Computed values

layered hexagonal (held flat) GaN with Be on 12.5% of the cation sites and Ti on 12.5% of the cation sites, stress-free, one quasi-random Ga36Be6Ti6N48 cell by r2SCAN+rVV10 -> average QTAIM atomic charge of Ga 1.70 e, average QTAIM atomic charge of Ti 2.06 e, average QTAIM atomic charge of Be 1.74 e, average QTAIM atomic charge of N -1.75 e